r2SCAN meta-GGA gives Si-vacancy-assisted migration of Si-site Te in silicon carbide (SiC) (P63mc) (4H, q=+1, unpaired electrons: 1) a barrier to migration along the (0 0 1) plane of 5.63 eV and a maximum saddle-point energy of jumps in which the solute moves of 4.63 eV.
HSE06 hybrid DFT predicts that O-vacancy-assisted migration of O-site N in hafnium oxide (HfO2) (P21/c) (monoclinic, q=-1) has an Em along [0 1 0] of 3.42 eV and a maximum saddle-point energy of jumps in which the solute moves of 3.24 eV.
HSE06 hybrid DFT gives In migration by the interstitial mechanism in C (diamond-cubic, charge +1) (remark: In r2SCAN a form with the displaced host atom further from the guest, or the host further rearranged, lies up to 0.6 eV below the lowest compact form; At the highest saddle the closed shell isn't the lowest electronic state; If the spin changes on the way, to 2 unpaired electrons, the barrier in r2SCAN could be as low as 4.68 eV; If the spin changes on the way, to 2 unpaired electrons, the barrier in HSE06 could be as low as 4.81 eV; r2SCAN's value in the smaller cell, where this and the later corrections are taken, differs from the larger cell's by 0.28 eV) an energy barrier for migration in three dimensions of 4.89 eV.
HSE06 hybrid DFT predicts that N migration by the interstitial mechanism in Ga2O3 (C2/m) (β-phase, charge +3) has an Em along [0 1 0] of 0.65 eV.
r2SCAN on a learned potential's paths predicts that migration of the O vacancy in strontium hafnate (SrHfO3) (Pnma) (ion charge: -2, path: the easiest) has a migration barrier Em of 0.66 eV.
HSE06 hybrid DFT gives diffusion of interstitial Pd in lithium tantalate (LiTaO3) (R3c) (rhombohedral, q=+2, unpaired electrons: 2) (remark: If the spin changes on the way, to 0 unpaired electrons, the barrier in r2SCAN could be as low as 1.75 eV; If the spin changes on the way, to 0 unpaired electrons, the barrier in HSE06 could be as low as 1.71 eV) a 3D migration energy barrier Em of 2.32 eV.
RPA+ on HSE06's orbitals gives diffusion of interstitial Zn in boron arsenide (BAs) (zinc-blende, q=+2) (remark: this method missed its lab check) an energy barrier for migration in three dimensions of 1.45 eV.
HSE06 hybrid DFT gives diffusion of interstitial Co in boron nitride (BN) (zinc-blende, q=0, unpaired electrons: 1) (remark: this method missed its lab check) an energy barrier for migration in three dimensions of 0.86 eV.
r2SCAN meta-GGA gives Zr-vacancy-assisted migration of Zr-site Sn in zirconia (ZrO2) (P21/c) (monoclinic, q=-4) an Em along [0 0 1] of 2.37 eV, a maximum saddle-point energy of jumps in which the solute moves of 2.37 eV, an Em in the (1 0 0) plane (upper bound) of 2.73 eV and an upper limit of the migration energy for three-dimensional diffusion of 3.47 eV.
HSE06 hybrid DFT gives diffusion of interstitial Si in yttrium oxide (Y2O3) (Ia-3) (bixbyite, q=+4) a 3D migration energy barrier Em of 3.17 eV.
r2SCAN meta-GGA predicts that Pd migration by the interstitial mechanism in GeO2 (P42/mnm) (rutile, charge 0) has an Em along [0 0 1] of 0.18 eV and an upper limit of the migration energy for three-dimensional diffusion of 1.72 eV.
r2SCAN meta-GGA gives Cl migration by the interstitial mechanism in GaAs (F-43m) (zinc-blende, charge -1) a 3D migration energy barrier Em of 0.84 eV.